Simulation summary

At the revTPSS level, Ti2PdAgGa4 in Amm2 (remark: doubtful: it includes the strain energy of another functional's geometry) shows a ΔHf of -0.4 eV atom⁻¹.
According to LDA, CaNi4O8 in R-3m has a density of electronic states g(E) within roughly 0.4 eV on either side of the Fermi level of 0.604 states/eV per atom, a spin polarisation in the vicinity of the Fermi level of 27.30 % and a maximum spin magnetic moment on a single atom of 1.228 Bohr magnetons.
According to PBEsol+U, NpCl4 in I4_1/amd has a magnetic moment of 0.6 μB per atom.
According to LDA, V4S5Se2Te in P3m1 has a calculated VBM–CBM gap of 0.0 eV.